| Formula | System | Functional | Remark | Gallium 2p core-level binding energy minus its mean value in the film without defects [eV] |
|---|---|---|---|---|
| low-density non-crystalline InGaZnO₄ (mass density 5.24 g/cm³) | Ga atom (neighbours O at 1.82, 1.84 and 1.87 Å; H at 1.61 Å; nearest metal Ga at 3.04 Å; 1.61 Å from the defect) at an O vacancy holding two H (charge 0; as two H on metals; the missing O was bonded to 2 In and 1 Ga; nearest metals Ga at 1.8 Å, In at 2.3 Å, In at 2.4 Å, Ga at 3.2 Å and Ga at 3.4 Å) | r2SCAN ΔSCF | not checked against measurements; a learned potential made the glass | 0.20 |